Calculated properties

t-phase ZrO2 (space group P42/nmc) with 3.12 cation% Sr and 3.12 cation% W, relaxed lattice parameters and positions (zero stress), one Zr30SrWO64 SQS, no configurational averaging by r2SCAN+rVV10 → Q_Bader(Sr), mean 1.59 e, Q_Bader(Zr), mean 2.70 e, Q_Bader(W), mean 3.09 e, Q_Bader(O), mean -1.34 e
ZrO2:Sr (Pca2₁, 9.38% cation-site substitution, 4.69% of O sites vacant for charge balance), relaxed lattice parameters and positions (zero stress), one Zr29Sr3O61 SQS, no configurational averaging by r2SCAN+rVV10 → Q_Bader(Sr), mean 1.60 e, Q_Bader(Zr), mean 2.68 e, Q_Bader(O), mean -1.35 e
centrosymmetric orthorhombic (Pbcn) HfO2 with Sr dopants on 3.12% of the metal sites and dopant-compensating vacancies on 1.56% of the O sites, relaxed lattice parameters and positions (zero stress), one Hf31SrO63 SQS, no configurational averaging by r2SCAN+rVV10 → Q_Bader(Sr), mean 1.61 e, Q_Bader(Hf), mean 2.73 e, Q_Bader(O), mean -1.37 e
ZrO2:Sr (Pca2₁, 3.12% cation-site substitution, 1.56% of O sites vacant for charge balance), in-plane lattice fixed to the polar phase's (111) plane at -1% biaxial strain, most stable orientation of this phase, one Zr31SrO63 special quasirandom structure by r2SCAN+rVV10 → Q_Bader(Sr), mean 1.59 e, Q_Bader(Zr), mean 2.68 e, Q_Bader(O), mean -1.35 e
polar orthorhombic (Pca21) ZrO2 with Sr on 6.25% of the cation sites and compensating vacancies on 3.12% of the O sites, with the dopants filling adjacent cation planes in turn, normal to the polar phase's b axis, Zr30Sr2O62 periodic cell, no epitaxial constraint, relaxed lattice by r2SCAN+rVV10 → Q_Bader(Sr), mean 1.59 e, Q_Bader(Zr), mean 2.68 e, Q_Bader(O), mean -1.35 e
HfO2:Sr (Pca2₁, 3.12% cation-site substitution, 1.56% of O sites vacant for charge balance), (111) epitaxial film, -1% biaxial strain, alloy modeled by one Hf31SrO63 SQS by r2SCAN+rVV10 → Q_Bader(Sr), mean 1.59 e, Q_Bader(Hf), mean 2.72 e, Q_Bader(O), mean -1.36 e
baddeleyite-type HfO2 (P21/c) containing compensating V_O on 3.12% of the O sublattice and 6.25% Sr (cation basis) that fills in turn neighboring cation planes whose normal is the polar phase's b axis, Hf30Sr2O62 periodic cell, no epitaxial constraint, relaxed lattice by r2SCAN+rVV10 → Q_Bader(Sr), mean 1.60 e, Q_Bader(Hf), mean 2.71 e, Q_Bader(O), mean -1.36 e